Computed values

Within r2SCAN meta-GGA, cubic SrAuBi (F-43m) is found to have a magnetic moment per atom of 0.00 μ_B/atom.
Within r2SCAN meta-GGA, BaAg2SnSe4 (I222) is found to have a magnetic moment per atom of 0.00 μ_B/atom.
LaGaSn (P3m1) was studied in r2SCAN meta-GGA, where its magnetic moment per atom equals 0.00 μ_B/atom.
Within r2SCAN meta-GGA, monoclinic calcium metatantalate (P2/c) is found to have a magnetic moment per atom of 0.00 μ_B/atom.
monoclinic MgSiTe3 (C2/m) was studied in r²SCAN+rVV10, where its magnetic moment per atom equals 0.00 μ_B/atom.
tetragonal NiTcF6 (P42nm) was studied in r2SCAN meta-GGA, where its magnetic moment per atom equals 0.12 μ_B/atom.
Within r2SCAN meta-GGA, RbEuP2O7 (R3m) (remark: the magnetic order is undecided) is found to have a magnetic moment per atom of 0.55 μ_B/atom.
orthorhombic TiVMn (Imma) was studied in GGA-PBEsol, where its magnetic moment per atom equals 0.00 μ_B/atom.
rhombohedral CaS2O6 (R-3m) was studied in r2SCAN meta-GGA, where its magnetic moment per atom equals 0.00 μ_B/atom.
TlNpO3 (P4/mbm) was studied in r2SCAN meta-GGA, where its magnetic moment per atom equals 0.40 μ_B/atom.
Within r²SCANh, orthorhombic CaBeNF (I212121) is found to have a magnetic moment per atom of 0.00 μ_B/atom.
cubic Mg4N2Te (Fd-3m) was studied in GGA-PBE, where its magnetic moment per atom equals 0.00 μ_B/atom.